Compound, Space group, Theory, Remark, Electron effective mass m* [mₑ]
ordered W0.5Mo0.5Te2, Amm2, TM, doubtful, 0.53